Calculated properties

r2SCAN predicts that an O atom (bonded to 1 Ga and 2 Zn; 3.05 Å from the defect) at an O vacancy (charge 0; the missing O was bonded to 1 Ga and 3 Zn; nearest metals Zn at 1.6 Å, Ga at 1.6 Å, Zn at 1.8 Å, Ga at 3.0 Å and Zn at 3.0 Å) in amorphous gallium zinc oxide with an atomic Ga:Zn ratio of 1:1 (remark: not checked against measurements; a learned potential made the glass; with the core hole its sign may differ) has an O 1s XPS binding energy shift (initial-state approximation) referenced to the mean of all O sites in the defect-free film of -0.67 eV and an initial-state O 1s core-level shift (CLS) from the same atom's binding energy in the pristine structure of 0.01 eV. r2SCAN gives Gd-doped polar orthorhombic ZrO$_{2}$ (Pca2₁) with Gd on 12.5% of cation sites and charge-compensating vacancies on 3.12% of O sites (biaxially strained (+2%) (001) film, one Zr$_{28}$Gd$_{4}$O$_{62}$ special quasi-random supercell, monodomain state, direction 1 the long axis and direction 3 the polar axis, with P measured from fluorite) (remark: not checked against measurements; a more distorted form of the stress-free polar phase is lower) a C$_{44}$ of 67 GPa, a C$_{55}$ of 44 GPa and a C$_{66}$ of 77 GPa. LC-ωPBE-D3(BJ)/SMD//B3LYP-D4 with no outer waters gives the solution-phase equilibrium C$_{7}$H$_{6}$O$_{3}$ + [Zr(OH)$_{2}$(H$_{2}$O)$_{6}$]²⁺ ⇌ [Zr(C$_{7}$H$_{4}$O$_{3}$)(H$_{2}$O)$_{6}$]²⁺ + 2 H$_{2}$O (solvent: water) (ligand, in any protonation state: salicylate) (remark: not checked against measurements, and ωB97M-V/SMD's mean absolute error on binding constants is 9.3 log units) a log K at 25 °C of 5.8. r2SCAN on r2SCAN+rVV10 geometries gives intact adsorbed EtSH on hydroxylated wurtzite ZnO(0001), with 5.6 bridging OH per nm² (coverage 0.92 per nm²) (remark: the slab has an unscreened polarization field; at best metastable, as a reacted form is lower; a bond of the surface opens) an adsorbate-induced VL shift vs. the surface before adsorption of 0.32 eV.